Computed values

[r2SCAN ΔSCF] amorphous SiO2 film with TaN(001) top and bottom electrodes and 4.0 × 10¹⁴ cm⁻² of extra oxygen, Si atom (bonded to 3 O at 1.63 to 1.65 Å and 1 Si at 2.41 Å; 1.5 Å from the defect's centre; 3.0 Å into the amorphous SiO2 from the electrode's outer plane) at an O vacancy (3.9 Å into the amorphous SiO2 from the electrode's outer plane) in a stack (remark: atoms' shifts narrowly missed their lab check; one small model of the interface; the oxide's binding energies are probably too high): Fermi-level-referenced Si 2p binding energy (calibrated with one measured line) = 102.51 eV